DFT results

When neutral Ti on the Zr site in ordered Zr0.25Ti0.75Si (space group Pm) (32-atom supercell, elemental reference states) is calculated with revTPSS (remark: doubtful: it includes the strain energy of another functional's geometry), the formation energy is 0.4 eV. We ran DFT (PBE) on Be2SSeTe3Zn3 (space group Pm) and found that its volume is 24 Å³/atom. When a neutral Se-site vacancy (next to 4 Cd) in ordered Cd0.75Zn0.25S0.5Se0.5 (space group P3m1) (32-atom supercell, elemental reference states) is calculated with DFT (PBEsol), the formation energy is 2.4 eV. We ran PET-OMAD-S+D3(BJ) (machine-learned potential) on neutral Cu in an interstitial position in ordered Sb2S0.5Se0.5Te2 (space group P1) (30-atom supercell, elemental reference states) and found that its formation energy is 0.8 eV. When F4KLu (space group R-3m) is calculated with DFT (PBEsol) (remark: doubtful), the calculated band gap is 6.3 eV. When ordered Ba0.5Sr0.5Cl2 (space group P4/mmm) is calculated with r2SCAN meta-GGA (remark: doubtful: it includes the strain energy of another functional's geometry), the formation energy is -2.9 eV/atom. When neutral Ga on the P site (next to 2 Ga and 2 In) in GaIn2P3 (space group I-4m2) (30-atom supercell, -1% in-plane biaxial strain, (001)-oriented in the ordered crystal's frame) is calculated with revTPSS, the calculated widest gap near the Fermi level is 0.538 eV and the calculated gap between filled and empty levels is 0.038 eV. We ran DFT-LDA on an isolated sheet of ordered W0.5Mo0.5O2 (space group Cm) (layer count 1) and found that its electron affinity is 5.7 eV. When a neutral Te vacancy in Mg2TeS (space group P-4m2) (32-atom cell, from the pure elements) is calculated with DFT-LDA (remark: doubtful: it includes the strain energy of another functional's geometry), the formation energy is 3.3 eV. When the (111) surface of K (space group Im-3m) (7.6 Å film) is calculated with r2SCAN meta-GGA (remark: doubtful: the k-mesh, or the interpolation on it, may be too coarse), the density of states within about 0.2 eV of the Fermi level is 0.843 states/eV per atom. We ran rev-vdW-DF2 on Na5Cd2As3 (space group I4/mmm) and found that its density of states within about 0.4 eV of the Fermi level is 0.129 states/eV per atom. When ordered BaZr0.5Hf0.25Ti0.25O3 (space group I4mm) is calculated with HSEsol, the calculated widest gap near the Fermi level is 4.118 eV and the calculated gap between filled and empty levels is 4.118 eV.